{"formula": "tetragonal ordered ZnTe0.2Se0.8", "sg": "I-4", "xc": "r²SCAN+rVV10", "net spin moment [μB per atom]": 0.0}
{"formula": "cubic In8BiP7", "sg": "F-43m", "xc": "r²SCAN+rVV10", "net spin moment [μB per atom]": 0.0}
{"formula": "orthorhombic CsCaI3", "sg": "Pnma", "xc": "r2SCAN", "net spin moment [μB per atom]": 0.0}
{"formula": "tetragonal MnAu2", "sg": "I4/mmm", "xc": "r2SCAN", "remark": "the magnetic order is undecided", "net spin moment [μB per atom]": 1.4, "lab value": "saturation moment per atom 1.16 μB (tetragonal, in a saturating field, field-induced ferromagnetic state, extrapolated to infinite field and 0 K, magnetization)"}
{"formula": "GaZr3N2", "sg": "P63/mmc", "xc": "r2SCAN", "net spin moment [μB per atom]": 0.0}
{"formula": "monoclinic Zr2MoO6", "sg": "C2/m", "xc": "r2SCAN", "net spin moment [μB per atom]": 0.0}
{"formula": "orthorhombic Co2Mn3O8", "sg": "Pmn2_1", "xc": "HSE06", "net spin moment [μB per atom]": 0.2}
{"formula": "orthorhombic TiCo5", "sg": "Cmmm", "xc": "r2SCAN", "net spin moment [μB per atom]": 1.1}
{"formula": "Ti6PtIn", "sg": "Fm-3m", "xc": "r2SCAN", "remark": "the magnetic order is undecided", "net spin moment [μB per atom]": 0.0}
{"formula": "tetragonal RbMg4Sn3", "sg": "P4/mmm", "xc": "r2SCAN", "net spin moment [μB per atom]": 0.0}
{"formula": "monoclinic PdAuO2", "sg": "P2/m", "xc": "r²SCAN+rVV10", "net spin moment [μB per atom]": 0.0}
{"formula": "half-Heusler LiMgP", "xc": "r2SCAN", "net spin moment [μB per atom]": 0.0}
{"formula": "V2OF5", "sg": "P1", "xc": "HSE06", "net spin moment [μB per atom]": 0.0}
{"formula": "orthorhombic Mn6FeCo5", "sg": "Immm", "xc": "r2SCAN", "net spin moment [μB per atom]": 1.9}
{"formula": "bixbyite Sc2O3", "xc": "r2SCAN", "net spin moment [μB per atom]": 0.0}
{"formula": "Mn4Co8GaSi3", "sg": "R-3m", "xc": "r2SCAN", "net spin moment [μB per atom]": 1.2}
{"formula": "L12 TiPt3", "sg": "Pm-3m", "xc": "r2SCAN", "net spin moment [μB per atom]": 0.0}
{"formula": "stannite Cu2ZnGeSe4", "xc": "r2SCAN", "net spin moment [μB per atom]": 0.0}
{"formula": "V2CP MAX phase", "xc": "r2SCAN", "net spin moment [μB per atom]": 0.0}
{"formula": "orthorhombic CdAsP", "sg": "Pna2_1", "xc": "HSE06", "net spin moment [μB per atom]": 0.0}
{"formula": "tetragonal Ti2NbSi", "sg": "P4_2/n", "xc": "r2SCAN", "remark": "the magnetic order is undecided", "net spin moment [μB per atom]": 0.0}
{"formula": "hexagonal Hf9W4As", "sg": "P6_3/mmc", "xc": "r2SCAN", "net spin moment [μB per atom]": 0.0}
{"formula": "Dy2Al3Si2", "sg": "C2/m", "xc": "r2SCAN", "remark": "4f moments left out", "net spin moment [μB per atom]": 0.0}
{"formula": "rhombohedral As", "xc": "r²SCAN+rVV10", "net spin moment [μB per atom]": 0.0}
{"formula": "tetragonal CrTaO4", "sg": "I4_1md", "xc": "r2SCAN", "net spin moment [μB per atom]": 0.0}
{"formula": "Cs2Al2O(PO4)2", "sg": "P-1", "xc": "r2SCAN", "net spin moment [μB per atom]": 0.0}